Relaxed structures from a DFT study of these cases:
- the reaction C4H10O3P* + H2O → BuPO3H2 + OH* at a full inhibitor layer of butylphosphonic acid (bound by BuPO3H2 + OH* → PC4H10O3* + H2O; 5.4 per nm²) on amorphous Al2O3 with 7.2 OH per nm²
- H2O adsorbed on a full inhibitor layer of butylphosphonic acid (bound by BuPO3H2 + OH* → PC4H10O3* + H2O; 5.4 per nm²) on amorphous Al2O3 with 7.2 OH per nm²

They can include metastable forms and reference structures, such as a clean host or a free molecule. Learned potentials proposed many of the starting structures, and made any amorphous part.

A slab (Al36C24H70O74P6), relaxed in r2SCAN+rVV10 with the first 52 atoms held:
210
Lattice="10.3634 0 0 -0.0736 10.699 0 0 0 35" pbc="T T F"
H 0.559 4.656 6
H 9.607 0.713 6.199
H 5.632 10.403 6.731
O 0.467 5.129 6.829
O 9.748 10.666 6.761
H 9.216 6.821 7.071
O 5.081 10.394 7.52
H 5.85 3.325 7.611
H 1.074 0.032 7.696
O 8.667 6.339 7.703
O 9.895 2.857 7.856
O 7.309 9.059 7.923
O 7.394 1.112 8.008
O 5.21 2.731 8.013
O 2.407 3.369 8.13
Al 9.449 4.684 8.081
Al 1.776 5.05 8.104
O 2.843 6.349 8.106
Al 8.641 10.293 8.097
O 1.708 0.529 8.281
Al 1.059 2.227 8.485
Al 5.694 1.061 8.626
O 7.882 4.029 8.639
O 9.609 8.793 8.656
Al 8.473 2.212 8.85
Al 5.698 9.097 8.78
Al 8.071 7.672 8.858
O 3.776 9.044 9.201
Al 3.864 3.176 9.336
O 0.419 4.942 9.326
O 9.387 0.712 9.424
Al 3.141 7.388 9.432
O 4.031 1.361 9.509
O 6.329 7.542 9.528
Al 2.936 10.63 9.5
O 5.972 10.427 9.972
Al 6.879 4.149 10.114
O 0.801 2.328 10.245
O 5.134 4.168 10.174
Al 10.305 8.272 10.16
O 1.593 7.613 10.329
O 9.011 7.104 10.36
O 7.605 2.534 10.503
O 2.728 4.054 10.619
Al 0.226 0.58 10.739
O 4.096 6.629 10.674
Al 0.954 4.024 10.781
O 1.936 10.629 10.955
O 7.274 5.504 11.122
Al 5.875 6.843 11.183
O 9.971 9.604 11.252
Al 4.009 4.947 11.604
Al 8.902 5.946 11.702
Al 5.883 10.217 11.692
O 10.036 4.532 11.932
Al 8.231 1.948 12.055
Al 1.984 7.273 12.092
O 6.265 8.469 12.138
O 4.419 0.161 12.346
O 9.886 1.361 12.252
O 7.18 0.547 12.505
O 4.611 3.449 12.643
O 2.458 5.622 12.597
Al 2.552 10.353 12.64
O 5.235 5.901 12.657
O 0.295 7.457 12.666
Al 10.087 9.152 12.91
Al 4.168 1.808 13.11
O 2.773 8.551 13.076
O 7.752 3.24 13.216
O 2.482 1.464 13.29
O 8.586 6 13.451
O 0.9 10.281 13.452
Al 0.741 1.337 13.771
Al 6.062 3.548 13.751
Al 9.452 4.378 13.819
Al 7 8.451 13.773
O 8.72 8.641 13.86
Al 6.885 0.742 14.272
O 5.542 1.874 14.283
O 10.311 2.815 14.344
Al 2.103 5.363 14.315
Al 4.981 6.1 14.357
Al 9.752 7.027 14.434
O 0.406 5.5 14.59
O 6.209 9.821 14.59
O 6.17 7.307 14.82
O 3.33 6.615 14.875
Al 2.589 8.291 15.002
O 8.33 1.016 15.119
O 2.768 3.948 15.115
O 5.715 4.657 15.063
O 0.79 8.137 15.108
O 3.481 9.977 15.195
O 8.579 4.141 15.534
Al 9.092 2.473 15.613
H 2.829 10.624 15.55
O 1.12 0.745 15.656
H 6.578 6.923 15.674
H 0.475 8.438 15.972
Al 5.124 9.847 15.96
O 8.936 7.221 16.089
H 8.903 10.433 16.129
H 8.937 4.612 16.338
P 3.02 3.726 16.618
O 5.923 0.467 16.779
O 3.089 2.184 16.819
O 9.559 10.182 16.838
P 0.304 0.687 16.931
O 6.888 6.103 16.882
O 2.586 8.276 16.905
O 6.66 2.798 16.957
Al 6.049 4.502 16.974
O 9.894 2.007 17.126
O 4.3 4.323 17.147
O 5.041 8.569 17.117
H 0.749 4.152 17.243
P 8.333 6.541 17.322
H 1.823 5.53 17.46
H 3.782 1.993 17.568
C 1.732 4.447 17.601
P 6.154 1.602 17.791
O 9.125 5.343 17.772
P 3.768 8.056 17.871
O 3.941 6.637 18.293
H 8.2 8.736 18.279
H 1.452 9.968 18.265
C 1.194 0.298 18.409
H 8.128 0.536 18.452
H 2.075 0.935 18.453
O 4.834 1.827 18.526
C 8.104 7.722 18.674
O 6.342 4.558 18.875
C 7.403 1.16 18.976
H 7.064 7.594 18.992
H 3.676 10.129 19.025
C 1.933 4.091 19.082
H 9.007 4.235 19.117
H 7.927 2.09 19.218
H 1.404 3.153 19.288
H 2.985 3.886 19.294
C 3.536 9.088 19.327
H 4.307 6.086 19.466
H 10.082 7.693 19.554
H 2.482 8.977 19.59
H 9.747 10.484 19.559
C 0.323 0.445 19.66
H 10.284 1.461 19.703
H 4.939 2.607 19.833
H 0.457 5.492 19.768
H 2.095 6.077 19.821
C 9.05 7.468 19.849
O 9.103 3.649 19.899
H 10.051 3.617 20.043
C 1.475 5.201 20.022
H 9.032 6.4 20.082
H 6.89 10.106 20.17
C 6.88 0.493 20.254
P 5.722 4.571 20.256
H 5.215 8.09 20.317
H 5.818 0.705 20.377
O 4.597 5.618 20.381
H 3.028 0.89 20.483
O 5.143 3.168 20.649
C 4.384 8.754 20.57
H 4.833 9.675 20.941
C 1.042 0.108 20.965
H 8.82 9.31 20.956
H 1.237 9.747 20.959
C 8.698 8.237 21.115
C 2.269 0.959 21.265
H 7.634 8.092 21.342
H 2.005 2.013 21.365
H 7.803 4.426 21.373
H 3.106 7.213 21.373
H 8.658 0.754 21.456
C 7.591 0.985 21.51
H 7.525 2.076 21.537
C 1.578 4.819 21.492
H 7.066 6.02 21.511
C 6.864 4.946 21.573
H 2.591 4.49 21.735
C 3.582 8.135 21.71
H 0.325 0.217 21.785
H 0.888 4.008 21.753
H 2.782 8.824 21.996
H 1.332 5.663 22.138
H 0.243 7.93 22.098
H 2.739 0.65 22.201
C 9.541 7.793 22.302
H 9.383 6.734 22.517
H 5.3 7.215 22.642
C 6.99 0.396 22.777
H 6.984 10.004 22.78
H 5.932 0.662 22.86
C 4.458 7.851 22.921
H 6.205 3.499 23.026
C 6.301 4.586 22.952
H 5.289 4.99 23.069
H 9.298 8.361 23.203
H 4.862 8.777 23.339
H 7.497 0.764 23.672
H 3.901 7.341 23.71
H 8.199 4.706 23.951
H 7.272 6.192 24.001
C 7.185 5.102 24.08
C 6.647 4.725 25.453
H 6.568 3.64 25.556
H 5.651 5.145 25.609
H 7.293 5.09 26.253

A slab (Al36C24H70O74P6), relaxed in r2SCAN+rVV10 with the first 52 atoms held:
210
Lattice="10.3634 0 0 -0.0736 10.699 0 0 0 35" pbc="T T F"
H 0.559 4.656 6
H 9.607 0.713 6.199
H 5.632 10.403 6.731
O 0.467 5.129 6.829
O 9.748 10.666 6.761
H 9.216 6.821 7.071
O 5.081 10.394 7.52
H 5.85 3.325 7.611
H 1.074 0.032 7.696
O 8.667 6.339 7.703
O 9.895 2.857 7.856
O 7.309 9.059 7.923
O 7.394 1.112 8.008
O 5.21 2.731 8.013
O 2.407 3.369 8.13
Al 9.449 4.684 8.081
Al 1.776 5.05 8.104
O 2.843 6.349 8.106
Al 8.641 10.293 8.097
O 1.708 0.529 8.281
Al 1.059 2.227 8.485
Al 5.694 1.061 8.626
O 7.882 4.029 8.639
O 9.609 8.793 8.656
Al 8.473 2.212 8.85
Al 5.698 9.097 8.78
Al 8.071 7.672 8.858
O 3.776 9.044 9.201
Al 3.864 3.176 9.336
O 0.419 4.942 9.326
O 9.387 0.712 9.424
Al 3.141 7.388 9.432
O 4.031 1.361 9.509
O 6.329 7.542 9.528
Al 2.936 10.63 9.5
O 5.972 10.427 9.972
Al 6.879 4.149 10.114
O 0.801 2.328 10.245
O 5.134 4.168 10.174
Al 10.305 8.272 10.16
O 1.593 7.613 10.329
O 9.011 7.104 10.36
O 7.605 2.534 10.503
O 2.728 4.054 10.619
Al 0.226 0.58 10.739
O 4.096 6.629 10.674
Al 0.954 4.024 10.781
O 1.936 10.629 10.955
O 7.274 5.504 11.122
Al 5.875 6.843 11.183
O 9.971 9.604 11.252
Al 4.009 4.947 11.604
Al 8.905 5.942 11.705
Al 5.844 10.241 11.683
O 10.052 4.548 11.947
Al 8.201 1.911 12.08
Al 1.986 7.289 12.089
O 6.24 8.507 12.101
O 4.393 0.173 12.349
O 9.871 1.344 12.254
O 7.139 0.511 12.563
O 4.616 3.422 12.635
O 2.481 5.649 12.586
O 5.242 5.868 12.633
Al 2.542 10.356 12.644
O 0.288 7.456 12.67
Al 10.085 9.162 12.907
Al 4.148 1.803 13.143
O 2.773 8.558 13.075
O 7.748 3.232 13.21
O 2.464 1.456 13.311
O 8.608 5.981 13.488
O 0.9 10.271 13.467
Al 6.062 3.499 13.742
Al 6.999 8.602 13.713
Al 0.727 1.315 13.792
Al 9.521 4.36 13.838
O 8.727 8.66 13.856
O 5.519 1.861 14.32
Al 2.183 5.398 14.3
Al 5.085 6.091 14.339
H 7.318 6.46 14.254
Al 6.821 0.683 14.371
O 10.328 2.798 14.355
Al 9.816 7.033 14.45
O 6.555 7.096 14.513
O 0.478 5.501 14.568
O 6.111 9.771 14.677
O 3.459 6.652 14.859
O 2.916 3.991 15.032
Al 2.643 8.279 15.012
O 8.351 0.974 15.054
O 5.752 4.625 15.053
O 0.844 8.13 15.104
O 3.533 9.883 15.29
O 8.633 4.137 15.518
Al 9.048 2.438 15.586
O 1.092 0.764 15.689
H 2.893 10.515 15.678
H 0.585 8.309 16.021
O 9.018 7.187 16.099
H 6.444 7.668 16.118
Al 5.134 9.802 16.282
H 9.018 10.201 16.323
H 9.021 4.559 16.35
P 3.117 3.74 16.54
O 3.304 2.203 16.666
O 5.933 8.249 16.719
O 6.189 0.447 16.825
H 0.812 3.92 16.809
O 6.751 2.799 16.945
Al 6.095 4.477 16.949
O 7.029 5.964 16.911
P 0.317 0.733 16.987
O 2.486 8.056 16.958
O 9.684 10.135 17.043
O 9.797 1.984 17.133
O 4.305 4.453 17.17
H 1.629 5.392 17.244
P 8.455 6.428 17.322
C 1.661 4.303 17.369
H 5.5 7.669 17.447
H 3.938 1.988 17.465
O 9.308 5.268 17.738
P 6.265 1.618 17.819
O 4.175 9.643 17.848
P 3.424 8.324 18.142
H 1.985 1.506 18.35
O 4.435 7.181 18.341
H 8.278 8.609 18.339
H 1.93 10.481 18.326
C 1.339 0.636 18.429
O 4.916 1.85 18.486
H 8.228 0.638 18.719
C 8.191 7.58 18.697
C 1.563 3.929 18.853
O 6.327 4.495 18.859
H 0.612 3.416 19.009
H 7.15 7.434 19.002
C 7.455 1.295 19.121
H 2.363 3.239 19.137
H 7.938 2.26 19.31
H 0.921 5.866 19.402
H 4.693 6.489 19.539
H 10.175 1.428 19.726
H 4.702 2.794 19.694
H 2.642 5.566 19.665
H 10.11 7.676 19.686
C 2.611 8.462 19.735
H 1.754 9.132 19.71
C 0.597 0.668 19.767
C 1.645 5.134 19.765
C 9.092 7.337 19.904
H 0.015 10.41 19.941
H 2.219 7.47 19.959
H 9.165 6.262 20.092
P 5.672 4.632 20.202
H 6.502 10.371 20.253
C 6.854 0.72 20.41
O 4.639 3.474 20.443
O 4.947 5.98 20.427
H 5.929 1.243 20.663
H 2.021 1.953 20.722
H 4.529 8.289 20.732
H 3.912 9.919 20.671
C 3.613 8.877 20.821
H 2.354 0.26 20.934
C 1.545 0.99 20.92
H 8.517 9.122 20.937
C 8.571 8.05 21.143
H 7.622 3.773 21.194
C 1.374 4.801 21.223
H 8.755 0.328 21.342
H 0.394 4.325 21.338
H 7.536 7.734 21.329
C 6.899 4.536 21.499
H 7.434 5.49 21.497
C 7.821 0.839 21.58
H 2.132 4.12 21.619
H 8.095 1.892 21.709
H 1.377 5.699 21.846
H 0.095 8.112 22.205
C 3.04 8.672 22.218
C 0.876 1.036 22.286
H 0.119 1.822 22.33
H 2.803 7.61 22.343
H 2.093 9.213 22.31
C 9.425 7.8 22.377
H 0.385 0.089 22.528
H 9.449 6.735 22.626
H 6.938 9.937 22.792
C 7.261 0.297 22.884
H 5.814 3.266 22.854
C 6.338 4.226 22.885
H 1.611 1.239 23.068
H 6.347 0.825 23.169
H 5.588 4.977 23.158
H 9.05 8.342 23.248
H 4.22 10.186 23.218
H 4.937 8.576 23.257
C 3.992 9.122 23.314
H 8.198 3.462 23.644
H 7.978 0.405 23.701
C 7.429 4.182 23.949
H 7.926 5.157 23.996
H 3.569 8.958 24.307
H 6.419 2.821 25.298
C 6.887 3.807 25.321
H 6.132 4.524 25.652
H 7.678 3.784 26.072

A slab (Al36C24H68O73P6), relaxed in r2SCAN+rVV10 with the first 52 atoms held:
207
Lattice="10.3634 0 0 -0.0736 10.699 0 0 0 35" pbc="T T F"
H 0.559 4.656 6
H 9.607 0.713 6.199
H 5.632 10.403 6.731
O 0.467 5.129 6.829
O 9.748 10.666 6.761
H 9.216 6.821 7.071
O 5.081 10.394 7.52
H 5.85 3.325 7.611
H 1.074 0.032 7.696
O 8.667 6.339 7.703
O 9.895 2.857 7.856
O 7.309 9.059 7.923
O 7.394 1.112 8.008
O 5.21 2.731 8.013
O 2.407 3.369 8.13
Al 9.449 4.684 8.081
Al 1.776 5.05 8.104
O 2.843 6.349 8.106
Al 8.641 10.293 8.097
O 1.708 0.529 8.281
Al 1.059 2.227 8.485
Al 5.694 1.061 8.626
O 7.882 4.029 8.639
O 9.609 8.793 8.656
Al 8.473 2.212 8.85
Al 5.698 9.097 8.78
Al 8.071 7.672 8.858
O 3.776 9.044 9.201
Al 3.864 3.176 9.336
O 0.419 4.942 9.326
O 9.387 0.712 9.424
Al 3.141 7.388 9.432
O 4.031 1.361 9.509
O 6.329 7.542 9.528
Al 2.936 10.63 9.5
O 5.972 10.427 9.972
Al 6.879 4.149 10.114
O 0.801 2.328 10.245
O 5.134 4.168 10.174
Al 10.305 8.272 10.16
O 1.593 7.613 10.329
O 9.011 7.104 10.36
O 7.605 2.534 10.503
O 2.728 4.054 10.619
Al 0.226 0.58 10.739
O 4.096 6.629 10.674
Al 0.954 4.024 10.781
O 1.936 10.629 10.955
O 7.274 5.504 11.122
Al 5.875 6.843 11.183
O 9.971 9.604 11.252
Al 4.009 4.947 11.604
Al 8.905 5.944 11.707
Al 5.891 10.222 11.692
O 10.03 4.52 11.931
Al 8.235 1.961 12.049
Al 1.974 7.256 12.087
O 6.26 8.478 12.146
O 4.425 0.169 12.338
O 9.889 1.367 12.251
O 7.196 0.553 12.501
O 4.604 3.467 12.648
O 2.454 5.611 12.602
Al 2.561 10.351 12.638
O 5.235 5.905 12.664
O 0.281 7.44 12.654
Al 10.087 9.139 12.909
Al 4.169 1.82 13.094
O 2.766 8.539 13.055
O 7.744 3.241 13.215
O 2.482 1.47 13.271
O 0.9 10.277 13.443
O 8.576 5.983 13.455
Al 0.748 1.336 13.745
Al 6.055 3.574 13.769
Al 9.431 4.359 13.835
Al 6.988 8.473 13.786
O 8.713 8.639 13.857
Al 6.9 0.78 14.258
O 5.544 1.892 14.262
Al 2.094 5.346 14.323
O 10.319 2.793 14.356
Al 4.971 6.107 14.367
Al 9.737 7.007 14.436
O 0.396 5.483 14.587
O 6.213 9.864 14.591
O 6.157 7.32 14.817
O 3.311 6.615 14.877
Al 2.578 8.301 14.966
O 2.73 3.919 15.141
O 5.673 4.659 15.1
O 0.781 8.125 15.09
O 3.434 10.026 15.099
O 8.301 1.032 15.182
O 8.566 4.094 15.541
H 2.751 10.639 15.473
O 1.159 0.705 15.654
Al 9.138 2.456 15.651
H 6.552 6.958 15.685
H 0.452 8.465 15.936
Al 5.059 9.978 15.892
O 8.922 7.19 16.075
H 8.891 10.437 16.106
H 8.859 4.577 16.382
P 2.954 3.704 16.649
O 5.701 0.676 16.702
O 9.565 10.135 16.78
P 0.334 0.609 16.921
O 3.053 2.159 16.879
O 6.855 6.125 16.896
O 2.609 8.386 16.863
O 5.069 8.694 17.046
O 9.949 1.942 17.149
Al 5.963 4.567 17.07
O 6.646 2.896 17.201
H 0.666 4.207 17.179
O 4.222 4.308 17.189
P 8.328 6.5 17.311
H 3.7 1.997 17.648
C 1.641 4.393 17.619
H 1.803 5.478 17.604
O 9.065 5.268 17.739
P 3.815 8.144 17.791
P 6.073 1.626 17.856
O 4.001 6.705 18.132
H 8.495 8.668 18.302
H 1.377 9.791 18.263
C 1.195 0.144 18.4
H 2.121 0.714 18.448
H 8.303 1.118 18.429
H 7.149 10.445 18.594
O 4.82 1.828 18.7
C 8.19 7.685 18.667
C 7.339 0.808 18.83
H 7.127 7.737 18.922
O 6.098 4.777 18.977
H 1.311 2.844 19.062
C 1.727 3.853 19.051
H 3.562 10.159 19.059
H 3.979 6.151 19.326
C 3.651 9.1 19.304
H 2.77 3.769 19.362
H 10.078 7.263 19.618
H 9.71 10.521 19.584
C 0.365 0.365 19.664
H 0.107 1.423 19.73
H 10.301 4.758 19.79
H 2.705 8.788 19.755
C 9.014 7.257 19.878
H 5.707 9.334 19.933
H 4.862 2.699 19.962
H 1.381 5.737 19.997
C 0.993 4.714 20.064
H 8.78 6.216 20.114
C 7.285 1.017 20.345
H 7.56 3.153 20.313
P 5.354 4.776 20.291
O 4.078 5.645 20.278
C 4.775 8.919 20.328
H 4.946 7.856 20.511
H 9.02 2.26 20.589
H 6.247 0.998 20.689
O 4.953 3.333 20.75
H 7.772 0.159 20.819
C 7.96 2.286 20.845
H 2.1 0.404 20.923
H 9.081 9.145 20.894
H 1.193 9.562 20.907
C 1.032 10.645 20.928
C 8.787 8.116 21.11
H 6.629 6.44 21.327
H 7.716 8.159 21.339
C 1.174 4.196 21.482
H 4.268 10.673 21.474
H 0.775 3.183 21.575
C 6.367 5.418 21.614
C 4.424 9.602 21.649
H 7.299 4.852 21.652
H 2.232 4.164 21.752
H 3.463 9.208 21.999
H 0.266 7.574 22.118
C 0.389 0.315 22.219
H 0.655 4.823 22.211
H 0.286 1.395 22.324
C 9.554 7.601 22.319
H 9.677 10.584 22.262
C 7.801 2.433 22.352
H 6.433 9.831 22.444
H 6.754 2.596 22.617
H 9.245 6.582 22.566
H 8.391 3.263 22.746
C 5.472 9.401 22.732
H 8.136 1.527 22.864
H 4.784 6.064 22.925
H 5.627 8.338 22.928
C 5.664 5.413 22.972
H 0.869 10.648 23.087
H 5.287 4.408 23.191
H 9.393 8.223 23.201
H 5.168 9.871 23.67
H 7.013 6.841 23.851
C 6.585 5.864 24.1
H 7.432 5.172 24.167
C 5.867 5.94 25.439
H 5.042 6.655 25.399
H 5.45 4.969 25.715
H 6.541 6.253 26.239

A slab (Al36C24H68O73P6), relaxed in r2SCAN+rVV10 with the first 52 atoms held:
207
Lattice="10.3634 0 0 -0.0736 10.699 0 0 0 35" pbc="T T F"
H 0.559 4.656 6
H 9.607 0.713 6.199
H 5.632 10.403 6.731
O 0.467 5.129 6.829
O 9.748 10.666 6.761
H 9.216 6.821 7.071
O 5.081 10.394 7.52
H 5.85 3.325 7.611
H 1.074 0.032 7.696
O 8.667 6.339 7.703
O 9.895 2.857 7.856
O 7.309 9.059 7.923
O 7.394 1.112 8.008
O 5.21 2.731 8.013
O 2.407 3.369 8.13
Al 9.449 4.684 8.081
Al 1.776 5.05 8.104
O 2.843 6.349 8.106
Al 8.641 10.293 8.097
O 1.708 0.529 8.281
Al 1.059 2.227 8.485
Al 5.694 1.061 8.626
O 7.882 4.029 8.639
O 9.609 8.793 8.656
Al 8.473 2.212 8.85
Al 5.698 9.097 8.78
Al 8.071 7.672 8.858
O 3.776 9.044 9.201
Al 3.864 3.176 9.336
O 0.419 4.942 9.326
O 9.387 0.712 9.424
Al 3.141 7.388 9.432
O 4.031 1.361 9.509
O 6.329 7.542 9.528
Al 2.936 10.63 9.5
O 5.972 10.427 9.972
Al 6.879 4.149 10.114
O 0.801 2.328 10.245
O 5.134 4.168 10.174
Al 10.305 8.272 10.16
O 1.593 7.613 10.329
O 9.011 7.104 10.36
O 7.605 2.534 10.503
O 2.728 4.054 10.619
Al 0.226 0.58 10.739
O 4.096 6.629 10.674
Al 0.954 4.024 10.781
O 1.936 10.629 10.955
O 7.274 5.504 11.122
Al 5.875 6.843 11.183
O 9.971 9.604 11.252
Al 4.009 4.947 11.604
Al 8.903 5.943 11.702
Al 5.881 10.212 11.69
O 10.037 4.531 11.932
Al 8.234 1.941 12.051
Al 1.988 7.279 12.096
O 6.258 8.471 12.146
O 4.418 0.154 12.349
O 9.889 1.358 12.254
O 7.183 0.536 12.505
O 4.614 3.434 12.636
O 2.461 5.628 12.6
Al 2.548 10.353 12.641
O 5.233 5.896 12.651
O 0.298 7.46 12.667
Al 10.088 9.156 12.91
Al 4.17 1.798 13.117
O 2.773 8.557 13.087
O 7.756 3.23 13.211
O 2.485 1.457 13.303
O 8.586 5.998 13.449
O 0.9 10.283 13.46
Al 6.066 3.53 13.732
Al 0.742 1.337 13.783
Al 9.448 4.379 13.828
Al 7 8.451 13.781
O 8.719 8.644 13.846
Al 6.897 0.733 14.27
O 5.547 1.858 14.286
O 10.308 2.815 14.349
Al 2.1 5.375 14.318
Al 4.98 6.1 14.35
Al 9.753 7.031 14.426
O 0.403 5.5 14.59
O 6.233 9.818 14.636
O 6.167 7.303 14.813
O 3.333 6.623 14.881
O 5.727 4.647 15.031
Al 2.595 8.295 15.021
O 8.334 1.006 15.13
O 2.782 3.97 15.115
O 0.796 8.137 15.109
O 3.523 9.953 15.244
O 8.564 4.136 15.544
Al 9.085 2.471 15.613
H 2.886 10.618 15.588
O 1.116 0.755 15.674
H 6.576 6.904 15.675
H 0.486 8.4 15.988
Al 5.165 9.783 16.021
O 8.929 7.248 16.063
H 8.912 10.416 16.198
H 8.934 4.604 16.364
P 3.054 3.767 16.618
O 3.158 2.222 16.8
O 6.89 6.106 16.842
O 6.606 2.724 16.868
Al 6.092 4.473 16.897
O 2.545 8.269 16.936
O 9.573 10.2 16.909
O 5.949 0.343 16.959
P 0.31 0.715 16.955
O 9.884 2.027 17.135
O 4.326 4.406 17.127
O 5.008 8.439 17.111
H 0.781 4.058 17.281
P 8.344 6.533 17.289
H 1.75 5.518 17.46
H 3.814 2.037 17.578
C 1.747 4.433 17.614
O 9.135 5.34 17.726
P 6.152 1.601 17.821
P 3.716 8.06 17.913
H 7.968 8.707 18.236
C 1.224 0.37 18.432
H 2.179 0.888 18.375
H 1.345 9.998 18.374
H 8.229 0.766 18.546
O 3.771 6.669 18.469
O 4.846 1.87 18.564
C 8.1 7.701 18.643
O 6.439 4.465 18.757
H 3.855 10.21 18.915
C 7.429 1.317 19.038
C 1.993 4.115 19.091
H 7.147 7.41 19.099
H 7.833 2.31 19.263
H 1.868 3.041 19.255
H 10.149 8.027 19.272
C 3.601 9.214 19.288
H 3.027 4.35 19.353
H 4.45 6.232 19.471
H 2.552 9.243 19.577
H 9.862 0.207 19.687
C 0.456 0.729 19.707
H 0.221 1.798 19.703
H 0.032 4.721 19.713
C 9.212 7.634 19.688
H 4.947 2.738 19.847
H 1.258 5.963 19.838
H 9.408 6.583 19.906
C 1.069 4.898 20.011
P 5.921 4.63 20.163
H 6.9 10.229 20.163
C 6.933 0.613 20.305
O 5.012 5.847 20.349
H 5.309 8.283 20.29
H 3.214 0.888 20.393
H 5.884 0.859 20.475
C 4.419 8.866 20.542
O 5.168 3.333 20.631
H 8.901 9.437 20.831
C 1.185 0.345 20.995
C 8.875 8.357 20.987
H 4.779 9.796 20.985
H 1.24 9.959 21.007
H 8.085 4.194 21.051
C 2.527 1.03 21.227
H 7.599 5.87 21.246
H 3.185 7.212 21.189
C 7.25 4.838 21.345
H 7.841 8.125 21.271
H 2.414 2.104 21.368
H 8.754 0.736 21.472
C 1.277 4.571 21.483
C 7.7 1.008 21.562
C 3.608 8.131 21.603
H 7.676 2.098 21.651
H 0.923 3.565 21.723
H 0.523 0.566 21.839
H 2.336 4.626 21.755
H 0.495 8.079 21.831
H 2.763 8.765 21.894
H 3.01 0.63 22.122
H 0.733 5.267 22.125
C 9.811 7.971 22.124
H 9.666 6.926 22.402
H 5.32 7.228 22.558
C 7.107 0.38 22.814
C 6.809 4.552 22.783
C 4.443 7.816 22.835
H 7.051 9.988 22.754
H 6.065 0.688 22.942
H 6.54 3.495 22.874
H 5.896 5.112 23.009
H 9.645 8.583 23.013
H 4.791 8.735 23.316
H 8.818 4.396 23.535
H 3.874 7.246 23.572
H 7.656 0.676 23.711
C 7.882 4.9 23.806
H 8.087 5.975 23.759
C 7.474 4.515 25.221
H 7.303 3.439 25.299
H 6.547 5.017 25.509
H 8.24 4.785 25.949
